Q: What does DD-r2SCAN + one-dimensional multiphonon theory with HSE06 coupling give for the (N_O–N_O) defect complex in m-HfO2 (at O sites with 3 Hf neighbors (average 2.08 Å) and 3 Hf neighbors (average 2.08 Å), spin moment 1 μB in the +3 charge state and 2 μB in the +2 charge state, with the +3 charge state in a metastable structure) (remark: it has rearranged away from the named sites; the spin is unsure; the host also self-traps holes; the repulsion is overstated; such values missed their lab check badly, and real capture can be far faster)?
A: The direct non-radiative multiphonon capture cross-section for holes at 300 K, defect initially in charge state +2 is 1.8e-21 cm².

Task: estimate the HISS result for F on O's site in amorphous In-Ga-Zn oxide (In:Ga:Zn = 5:1:6) (at an O site originally bonded to Ga at 1.87 Å, Zn at 2.02 Å, Zn at 2.10 Å, Zn at 2.14 Å, Fermi level at the conduction band minimum, against ½F2 and ½O2) (remark: a learned potential made the glass; not checked against measurements; one site in one model; may include the glass's own relaxation; includes a lasting rearrangement of the glass).
Answer: defect formation energy, q = +1 -1.35 eV

Task: estimate the r2SCAN+rVV10 result for the etch step CH3Cl(g) → CH3 (on 3 Co) + Cl (on 3 Co) (CH3Cl breaking its C-Cl bond) on Co(0001) at zero adsorbate coverage (cell area 0.84 nm²) (remark: not checked against measurements; a higher saddle may lie on the way; the saddle covers only a later part of the step; the saddle covers only part of the step; the saddle may be that of another motion).
Answer: reverse reaction barrier 0.36 eV

Task: estimate the LAK on r2SCAN geometries result for an In atom (bonded to 5 O; 2.65 Å from the defect) at an O vacancy (charge 0; the missing O was bonded to 1 In and 2 Ga; nearest metals Ga at 1.3 Å, Ga at 1.4 Å, In at 2.6 Å, Ga at 3.3 Å and In at 3.7 Å) in amorphous InGaO_x (In/Ga = 1/5) (remark: such values missed their lab check, which had only other elements; a learned potential made the glass).
Answer: ¹¹⁵In C_Q 226 MHz